First-principles data

RuTa2O6 in P4_2/mnm, (1 1 0) face
functional: r2SCAN meta-GGA
surface energy γ: 1.43 J/m^2

Cu2HgGeTe2Se2 in C2, (1 1 -1) face
functional: r2SCAN+rVV10
surface energy γ: 0.51 J/m^2

ZnAl2Te4 in Pnma, (1 0 0) face
functional: r2SCAN+rVV10
surface energy γ: 0.23 J/m^2

Li2BaTiSe4 in I-42m, (1 0 0) face
functional: r2SCAN+rVV10
surface energy γ: 0.46 J/m^2

Al7As5Se3 in Pmc21, (010) surface
functional: r2SCAN+rVV10
surface energy γ: 0.71 J/m^2

Li2TbYTe4 in Cm, (3 1 -1) face
functional: r2SCAN+rVV10
surface energy γ: 0.47 J/m^2

Ta8Os3Ir5Be3Al3Sn5 in R3m, (10-11) face
functional: r2SCAN meta-GGA
remark: may be polar
surface energy γ: 2.03 J/m^2

NbTcOsAl in F-43m, (3 3 1) face
functional: r2SCAN meta-GGA
surface energy γ: 2.92 J/m^2

HgMoO4 in C2/c, (0 1 0) face
functional: r2SCAN+U
surface energy γ: 0.37 J/m^2

phase II CsNO3, (10-12) face
functional: r2SCAN+rVV10
surface energy γ: 0.30 J/m^2

Zr4CoNi3Ge4 in P-43m, (1 0 0) face
functional: r2SCAN meta-GGA
surface energy γ: 1.92 J/m^2

tetragonal AgI in P4/nmm, (1 0 3) face
functional: r2SCAN+rVV10
surface energy γ: 0.21 J/m^2

C11b MoGe2, (1 0 3) face
functional: r2SCAN+rVV10
surface energy γ: 2.00 J/m^2

ReIr in P-6m2, (10-10) surface
functional: r2SCAN meta-GGA
surface energy γ: 3.32 J/m^2

CoGaSn in R-3m, (0001) surface, no spin
functional: r2SCAN meta-GGA
surface energy γ: 0.84 J/m^2

Sr2LaSbS2 in P-3m1, (01-13) face
functional: r2SCAN+rVV10
surface energy γ: 0.60 J/m^2

PbGd12In3O24 in R-3, (2-1-13) face
functional: r2SCAN meta-GGA
surface energy γ: 1.15 J/m^2

Ti3Pt in Pm-3n, (110) surface
functional: r2SCAN meta-GGA
surface energy γ: 2.28 J/m^2

TaNbC2 in P63/mmc, (10-13) surface
functional: r2SCAN meta-GGA
surface energy γ: 2.51 J/m^2

Bi2MgTe4 in C2/m, (1 0 3) face
functional: r2SCAN+rVV10
surface energy γ: 0.33 J/m^2

Na2Mo2O7 in C2/m, (1 1 1) face
functional: DFT (PBEsol)
surface energy γ: 0.26 J/m^2

Na3Ge5SbO14 in P321, (10-11) face
functional: r2SCAN meta-GGA
surface energy γ: 1.04 J/m^2

La2FeB10 in Pbam, (0 1 0) face
functional: r2SCAN meta-GGA
surface energy γ: 2.61 J/m^2

Cu4Ti3O8 in R-3m, (11-20) surface
functional: r2SCAN meta-GGA
remark: may be polar
surface energy γ: 0.89 J/m^2

Hg10GeTcSe4S8 in Pc, (1 0 0) face
functional: r2SCAN+rVV10
surface energy γ: 0.29 J/m^2

Sc4Hf3O12 in P-1, (2 0 -1) face
functional: r2SCAN meta-GGA
surface energy γ: 1.21 J/m^2

(C3AsN3BrF7)(C3AsN3F8)3 in P1, (10-1) surface
functional: r2SCAN+rVV10
surface energy γ: 0.11 J/m^2

CaTiO3 in R3c, (11-20) face
functional: r2SCAN meta-GGA
surface energy γ: 1.24 J/m^2

AlCrO3 in R-3, (2-1-13) surface
functional: r2SCAN meta-GGA
surface energy γ: 2.05 J/m^2

LaPrNi8Ru2 in C222, (1 3 2) face
functional: r2SCAN meta-GGA
surface energy γ: 1.87 J/m^2

BiScO4 in P2/c, (100) surface
functional: r2SCAN meta-GGA
surface energy γ: 1.08 J/m^2

KTl3In4Te8 in P422, (1 1 0) face
functional: r2SCAN+rVV10
surface energy γ: 0.35 J/m^2